Computed values

Q: What does PBEsol give for Ru3Zn (Pmmm, No. 47)?
A: The VRH Poisson's ratio is 0.303, the polycrystalline longitudinal sound velocity is 6.202 km s⁻¹, the S-wave velocity of the polycrystalline material is 3.300 km s⁻¹ and the Θ_D (elastic) is 463.3 K.

Task: estimate the PBEsol result for TiAlCo4 (F-43m, No. 216).
Answer: VRH Poisson's ratio 0.254, polycrystalline longitudinal sound velocity 6.518 km s⁻¹, S-wave velocity of the polycrystalline material 3.741 km s⁻¹ and Θ_D (elastic) 546.9 K

Task: estimate the BEEF-vdW result for W3Ir (Pm-3n, No. 223).
Answer: VRH Poisson's ratio 0.311, polycrystalline longitudinal sound velocity 5.010 km s⁻¹, S-wave velocity of the polycrystalline material 2.625 km s⁻¹ and Θ_D (elastic) 347.8 K

Q: What does PBEsol give for NbAu (Cmme)?
A: The VRH Poisson's ratio is 0.406, the polycrystalline longitudinal sound velocity is 4.081 km s⁻¹, the S-wave velocity of the polycrystalline material is 1.621 km s⁻¹ and the Θ_D (elastic) is 212.0 K.

Q: What does PBEsol give for Cu3SbS4 (P-43m, No. 215)?
A: The VRH Poisson's ratio is 0.359, the polycrystalline longitudinal sound velocity is 4.908 km s⁻¹, the S-wave velocity of the polycrystalline material is 2.303 km s⁻¹ and the Θ_D (elastic) is 289.4 K.

Task: estimate the PBEsol result for TaAu (Pmmn, No. 59).
Answer: VRH Poisson's ratio 0.336, polycrystalline longitudinal sound velocity 4.207 km s⁻¹, S-wave velocity of the polycrystalline material 2.090 km s⁻¹ and Θ_D (elastic) 270.5 K

Q: What does MACE-MPA-0 (machine-learned potential) give for Sr2LuAsO6 (Fm-3m)?
A: The VRH Poisson's ratio is 0.252, the polycrystalline longitudinal sound velocity is 6.247 km s⁻¹, the S-wave velocity of the polycrystalline material is 3.598 km s⁻¹ and the Θ_D (elastic) is 507.2 K.

Q: What does r2SCAN give for zinc-blende GeC (F-43m, No. 216)?
A: The VRH Poisson's ratio is 0.168, the polycrystalline longitudinal sound velocity is 8.294 km s⁻¹, the S-wave velocity of the polycrystalline material is 5.238 km s⁻¹ and the Θ_D (elastic) is 750.8 K.

Task: estimate the HSE06 result for Zr6CuIn (Pm-3, No. 200).
Answer: VRH Poisson's ratio 0.267, polycrystalline longitudinal sound velocity 4.900 km s⁻¹, S-wave velocity of the polycrystalline material 2.764 km s⁻¹ and Θ_D (elastic) 330.2 K

Q: What does PBEsol give for SrY2Se4 (Fd-3m, No. 227)?
A: The VRH Poisson's ratio is 0.438.

Q: What does PBEsol give for Mg3HgS4 (P-43m, No. 215)?
A: The VRH Poisson's ratio is 0.365, the polycrystalline longitudinal sound velocity is 4.771 km s⁻¹, the S-wave velocity of the polycrystalline material is 2.203 km s⁻¹ and the Θ_D (elastic) is 259.1 K.

Task: estimate the SG4 result for Ti3ZnC (Pm-3m, No. 221).
Answer: VRH Poisson's ratio 0.209, polycrystalline longitudinal sound velocity 7.766 km s⁻¹, S-wave velocity of the polycrystalline material 4.712 km s⁻¹ and Θ_D (elastic) 642.7 K

Q: What does PET-OMAD-S (machine-learned potential) give for PtIn2 (Fm-3m)?
A: The VRH Poisson's ratio is 0.376, the polycrystalline longitudinal sound velocity is 3.509 km s⁻¹, the S-wave velocity of the polycrystalline material is 1.565 km s⁻¹ and the Θ_D (elastic) is 188.8 K.

Q: What does AM05 give for LiTiRhSi (F-43m)?
A: The VRH Poisson's ratio is 0.262, the polycrystalline longitudinal sound velocity is 7.023 km s⁻¹, the S-wave velocity of the polycrystalline material is 3.990 km s⁻¹ and the Θ_D (elastic) is 562.4 K.

Task: estimate the PBEsol result for LiHfRhSi (F-43m, No. 216).
Answer: VRH Poisson's ratio 0.289, polycrystalline longitudinal sound velocity 5.373 km s⁻¹, S-wave velocity of the polycrystalline material 2.926 km s⁻¹ and Θ_D (elastic) 401.1 K

Task: estimate the PBEsol result for HgHfF6 (Fm-3m, No. 225).
Answer: VRH Poisson's ratio 0.405

Q: What does PBEsol give for CoRh2Zn (P4/mmm)?
A: The VRH Poisson's ratio is 0.360, the polycrystalline longitudinal sound velocity is 5.257 km s⁻¹, the S-wave velocity of the polycrystalline material is 2.456 km s⁻¹ and the Θ_D (elastic) is 351.9 K.

Q: What does r2SCAN give for Sc3InO (Pm-3m, No. 221)?
A: The VRH Poisson's ratio is 0.240, the polycrystalline longitudinal sound velocity is 6.210 km s⁻¹, the S-wave velocity of the polycrystalline material is 3.630 km s⁻¹ and the Θ_D (elastic) is 461.2 K.

Q: What does PBEsol give for Zn2SbTe (Amm2)?
A: The VRH Poisson's ratio is 0.250, the polycrystalline longitudinal sound velocity is 3.524 km s⁻¹, the S-wave velocity of the polycrystalline material is 2.034 km s⁻¹ and the Θ_D (elastic) is 239.0 K.

Task: estimate the PBEsol result for Li2CuBi (F-43m, No. 216).
Answer: VRH Poisson's ratio 0.266, polycrystalline longitudinal sound velocity 3.504 km s⁻¹, S-wave velocity of the polycrystalline material 1.980 km s⁻¹ and Θ_D (elastic) 256.7 K

Q: What does LDA give for AuSnSb (F-43m, No. 216)?
A: The VRH Poisson's ratio is 0.434, the polycrystalline longitudinal sound velocity is 3.166 km s⁻¹, the S-wave velocity of the polycrystalline material is 1.077 km s⁻¹ and the Θ_D (elastic) is 124.2 K.

Q: What does PBEsol give for ZrAuGa (F-43m, No. 216)?
A: The VRH Poisson's ratio is 0.322, the polycrystalline longitudinal sound velocity is 4.514 km s⁻¹, the S-wave velocity of the polycrystalline material is 2.311 km s⁻¹ and the Θ_D (elastic) is 283.6 K.

Task: estimate the r2SCAN result for MgTe (F-43m, No. 216).
Answer: VRH Poisson's ratio 0.338, polycrystalline longitudinal sound velocity 3.873 km s⁻¹, S-wave velocity of the polycrystalline material 1.918 km s⁻¹ and Θ_D (elastic) 198.4 K

Task: estimate the PBEsol result for cubic CsCdCl3 (Pm-3m, No. 221).
Answer: VRH Poisson's ratio 0.304, polycrystalline longitudinal sound velocity 3.734 km s⁻¹, S-wave velocity of the polycrystalline material 1.983 km s⁻¹ and Θ_D (elastic) 216.6 K